[r2SCAN + spin-orbit coupling] magnesium scandium neptunium oxide MgScNpO6 [P-31c]: valence-band spin splitting = 0.00 meV, VB spin-splitting coefficient α = 0.00 eV Å, spin splitting of the conduction band = 0.00 meV, coefficient α of the linear-in-k spin splitting in the conduction band = 0.00 eV Å
[r2SCAN + spin-orbit coupling] caesium silver bismuth iodide double perovskite: valence-band spin splitting = 0.00 meV, VB spin-splitting coefficient α = 0.00 eV Å, spin splitting of the conduction band = 0.00 meV, coefficient α of the linear-in-k spin splitting in the conduction band = 0.00 eV Å
[r2SCAN + spin-orbit coupling] Rb2(HTe)(SeH) [Pm]: valence-band spin splitting = 0.00 meV, spin splitting of the conduction band = 6 meV, coefficient α of the linear-in-k spin splitting in the conduction band = 0.22 eV Å
[r2SCAN + spin-orbit coupling] Sr2LaInSe5 [Cmc21]: valence-band spin splitting = 4 meV, VB spin-splitting coefficient α = 0.23 eV Å, spin splitting of the conduction band = 0.00 meV, coefficient α of the linear-in-k spin splitting in the conduction band = 0.16 eV Å
[r2SCAN + spin-orbit coupling] lithium magnesium fluoride Li3Mg2F7 [Cmc2_1]: valence-band spin splitting = 0.00 meV, spin splitting of the conduction band = 0.00 meV
[r2SCAN + spin-orbit coupling] cesium lithium gallium fluoride Cs2LiGa3F12 [R-3m]: valence-band spin splitting = 0.00 meV, VB spin-splitting coefficient α = 0.00 eV Å, spin splitting of the conduction band = 0.00 meV, coefficient α of the linear-in-k spin splitting in the conduction band = 0.00 eV Å
[r2SCAN + spin-orbit coupling] strontium gold scandium telluride SrAuScTe3 [Pnma]: valence-band spin splitting = 0.00 meV, VB spin-splitting coefficient α = 0.00 eV Å, spin splitting of the conduction band = 0.00 meV, coefficient α of the linear-in-k spin splitting in the conduction band = 0.00 eV Å
[r2SCAN + spin-orbit coupling] AcNaP2S6 [P-1]: valence-band spin splitting = 0.00 meV, VB spin-splitting coefficient α = 0.00 eV Å, spin splitting of the conduction band = 0.00 meV, coefficient α of the linear-in-k spin splitting in the conduction band = 0.00 eV Å